Simulation summary

According to transition-state theory on rev-vdW-DF2//r2SCAN+rVV10 (no better than guessing on published processes), the initial uptake of trimethylaluminium with no inhibitor on TiN(111) with a full O layer on the sites of the next N layer and one third of the O terminated by H, versus amorphous SiO₂ (4.1 OH/nm²) (precursor at 10 Pa) (remark: this method missed its lab check on sticking probabilities; first steps on ideal surfaces, not a film's selectivity; one patch of a glass that a learned potential made; the slab has a lower form; this approach missed its lab check on selectivity) has a log₁₀(r(oxidised TiN)/r(SiO₂)), T = 150 °C of 0.0, a log₁₀(r(oxidised TiN)/r(SiO₂)), T = 250 °C of 0.0 and a log₁₀(r(oxidised TiN)/r(SiO₂)), T = 350 °C of 0.0.